Ta3RuCd2 (space group P4/mmm) by r2SCAN-L -> atomic volume 18.1 Å³/atom